Computed values

formula & symmetry & case & theory & remark & result \\
\hline
HfO$_{2}$/SiO$_{2}$/Si(110) & - & O atom (bonded to 2 Si at 1.61 to 1.62 Å with an angle of 120°; 2.4 Å into the amorphous SiO2 from the Si/SiO2 interface at the channel's upper face) in a stack & PBEsol ΔSCF on HSE06 geometries & atoms' shifts narrowly missed their lab check; one small model of the interface & core-level O 1s binding-energy shift (relative to the mean line inside the amorphous SiO2 on the channel's upper face) 0.07 eV; initial-state part of the O 1s shift (relative to the mean line inside the amorphous SiO2 on the channel's upper face) 0.02 eV; final-state (screening) part of the O 1s shift (relative to the mean line inside the amorphous SiO2 on the channel's upper face) 0.05 eV \\
isolated neutral P–Cu atom pair & - & lowest-energy state found, zero impact parameter, as a function of c.m. collision energy & scalar-relativistic MP2 & not checked against measurements & distance of closest approach (at 1000 eV) 0.4706 Å; distance of closest approach (at 3000 eV) 0.3155 Å \\
bimolecular gas-phase abstraction step H + AlH(CH$_{3}$)$_{2}$ → AlH(CH$_{2}$)(CH$_{3}$) + H$_{2}$ & - & - & ωB97X-D3(BJ) & - & reaction entropy at 298 K and 1 bar 12.9 J/(mol K); zero-point contribution to the reaction enthalpy -5.6 kJ/mol \\
β-N$_{4}$Si$_{3}$ & No. 176 & C$_\text{Si}$-H$_\text{i}$, overall spin moment 1 μB when the defect charge is 0, 0 μB when it is -1, metastable arrangement when it is 0 & DFT-HSE06 & it has rearranged away from the named sites; one charge is never the lowest (negative U); such values missed their lab check & relaxation energy (charge 0, from the geometry of charge -1) 0.88 eV; Huang Rhys factor (charge 0, from the geometry of charge -1) 11; effective phonon energy (charge 0, along the 0/-1 configuration coordinate) 71 meV; relaxation energy (charge -1, from the geometry of charge 0) 0.95 eV; Huang Rhys factor (charge -1, from the geometry of charge 0) 11; effective phonon energy (charge -1, along the 0/-1 configuration coordinate) 79 meV \\